Computed values

When the homogeneous gas reaction in which PtH(CH3)(CO)2 and BH3 swap ligands to yield PtH2(CO)2 and BH2CH3 is calculated with ωB97M-V//ωB97X-D3(BJ) (remark: not checked against measurements), the activation enthalpy at 298 K (from separated reactants, singlet path) is -0.6 kJ/mol.
When gas-phase protolytic ligand exchange between Ti(CH3)Cl3 and (CH3)3CNH2 forming Ti((CH3)3CNH)Cl3 and CH4 is calculated with r²SCAN-D4//ωB97X-D3(BJ) (remark: the same calculation in ωB97M-V missed its lab check on activation energies), the activation enthalpy at 298 K (from separated reactants, singlet path) is 47.7 kJ/mol.
When the gas-phase protolysis Ta((CH3)3CN)(N(CH3)2)3 + CH3OH → Ta((CH3)3CN)(N(CH3)2)2(CH3O) + HN(CH3)2 is calculated with PBE0-D3(BJ)//ωB97X-D3(BJ) (remark: the same calculation in ωB97M-V missed its lab check on activation energies), the activation enthalpy at 298 K (from separated reactants, singlet path) is -26.7 kJ/mol.
We ran PBE0-D3(BJ)//ωB97X-D3(BJ) on the gas-phase ligand exchange Al(CH3)2Cl + Si(CH3)3(N(CH3)2) → Al(N(CH3)2)(CH3)Cl + Si(CH3)4 (remark: not checked against measurements) and found that its activation enthalpy at 298 K (from separated reactants, singlet path) is 48.1 kJ/mol.